Calculated properties

- Be2SnPbSb4 (I-4): r²SCAN+D3(BJ) (remark: doubtful: it includes the strain energy of another functional's geometry) energy of mixing from BeSnSb2 and BePbSb2 in the I-42d structure 1.032 meV/atom